Hf3Ta2Se8Te2 [P3m1, trigonal], at 2 GPa
functional: PBE+D3(BJ)
cell volume per atom: 22.6 Å3/atom